Compound, Space group, Case, Theory, Remark, Log10 of the solubility in B atoms per host atom (800 °C)
cubic scandium trialuminide, No. 221, "boron in an interstitial position (B_i), under 1 bar each of B2H6 and H2, if no compound forms", r²SCAN+rVV10 on rescaled r²SCAN geometries, "not checked against measurements; beyond the dilute limit, so only a formal value", -1.6